DFT results

| crystal | case | method | remark | quadrupole coupling C_Q of ¹¹⁵In [MHz] |
|---|---|---|---|---|
| amorphous InGaZnO4 with a low mass density of 5.24 g cm⁻³ | In atom (bonded to 4 O; 3.03 Å from the defect) at an O vacancy holding two H (charge +2; as one H on metal and a hydroxyl; the missing O was bonded to 1 In, 1 Ga and 1 Zn; nearest metals Ga at 1.6 Å, Zn at 2.0 Å, Zn at 3.0 Å, In at 3.0 Å and In at 3.6 Å) | HSE06 on r2SCAN geometries | such values missed their lab check, which had only other elements; a learned potential made the glass | 494 |